Simulation summary

TiPt3SSe7 (space group #6) was studied in PBE+D3(BJ) (remark: doubtful: it relaxed to a cell whose proportions differ from the given one's by over 8%), where its average DOS within approximately ±0.4 eV of the Fermi level equals 0.260 states/eV per atom.